DFT results

According to hybrid DFT (HSE06), the point defect Pd_Bi in rhombohedral Bi2Te3 has a distance from the Pd atom to its nearest neighbour, Te (charge +1) of 2.70 Å, a displacement of the Pd atom from the lattice site (charge +1) of 0.37 Å, a distance from the Pd atom to its nearest neighbour, Te (charge 0) of 2.70 Å, a displacement of the Pd atom from the lattice site (charge 0) of 0.30 Å, a distance from the Pd atom to its nearest neighbour, Te (charge -1) of 2.67 Å and a displacement of the Pd atom from the lattice site (charge -1) of 0.28 Å.